First-principles data

Formula & System & Method & Remark & Result \\
\hline
an O vacancy near the interface of amorphous HfO2 on amorphous Al2O3 & 5.5 Å into the amorphous HfO2 from interface 1, at a site bonded to 3 Hf, Fermi level at the VBM of amorphous HfO2, against O2 molecules & HISS & one site in one model; not converged with the cell's size; not checked against measurements & formation energy (q = +1) 1.92 eV \\
IrCl(CO) on IrSi(011) (axes b < a < c), Si termination, precovered with 2.5 Cl per nm² & 1.57 nm² cell & optB88-vdW//rev-vdW-DF2 & the same calculation in rev-vdW-DF2 missed its lab check on clean surfaces; an adsorbed state may be short-lived & formation energy relative to Ir(s), CH4(g), H2O(g), HCl(g) and H2(g) 0.29 eV; coverage-induced change in adsorption energy from the clean surface (positive if weaker) 0.01 eV \\
SiH3SiH2SiH2(ads) on TaSi2(10-12) (Si-term., 7.9 CH3/nm² preadsorbed) & 1.53 nm² cell & r²SCAN+rVV10//rev-vdW-DF2 & the same calculation in rev-vdW-DF2 missed its lab check on clean surfaces; the surface itself rearranges; the layer rearranges into a higher form than its reference, and a lower one may exist; the layer has a lower arrangement that the search missed & E_f (vs. SiH4(g), H2(g)) 0.02 eV \\
Al adatom on the Rh(111) surface with an initial Al areal density of 11.9 nm⁻² & 1.01 nm² cell & optB88-vdW//rev-vdW-DF2 & the same calculation in rev-vdW-DF2 missed its lab check on clean surfaces; the surface itself rearranges; the layer rearranges into a higher form than its reference, and a lower one may exist; the search may have missed a lower arrangement of the layer & formation energy relative to the Al bulk phase -0.56 eV; coverage-induced change in adsorption energy from the clean surface (positive if weaker) 0.62 eV \\